First-principles data

O vacancy plus 2 H near the a-SiO<sub>2</sub>/a-InGaZnO<sub>4</sub> heterointerface, model 2, 1.8 Å deep in a-SiO<sub>2</sub>, measured from interface 2 by HISS (remark: one site in one model; one charge is only metastable; the same calculation in HSE06 missed its lab check) -> transition level above valence band of amorphous InGaZnO4 (+2/+1) 4.98 eV
O-deficient site (V_O) with added S close to the a-Al<sub>2</sub>O<sub>3</sub>/a-InGaZnO<sub>4</sub> interface, 0.4 Å deep in a-Al<sub>2</sub>O<sub>3</sub>, measured from interface 2 by TASK (remark: one site in one model; a metastable level in HSE06; the defect moves or rebonds away from this site; includes a wider rearrangement of the stack; its depth differs with its charge; the same calculation in HSE06 missed its lab check) -> transition level above valence band of amorphous InGaZnO4 (+4/+3) 1.04 eV